Calculated properties

GFN1-xTB (tight binding) predicts that In₂AsP [P4/mmm] has an energy per atom referenced to the P4/nmm atomic arrangement of -19.29 meV atom⁻¹.